{"compound": "tetragonal Mn2ScYSi2", "space_group": "P4mm, #99", "method": "r²SCAN", "mean atomic volume [A^3/atom]": 18}
{"compound": "Ag3BiF8", "space_group": "P2", "method": "HSE06", "computed E_g [eV]": 0.6}
{"compound": "tetragonal Al4Zn3PdY2", "space_group": "P-4m2, #115", "method": "r²SCAN", "ρλ figure of merit along the worst transport axis [×10⁻¹⁶ Ω m²]": 14.6}
{"compound": "tetragonal Cr2Ca3O7", "space_group": "I4/mmm, #139", "method": "r2SCAN+U shifted to the HSE06 gap", "n_o(589 nm)": 2.33, "c-axis refractive index at 589 nm": 3.25}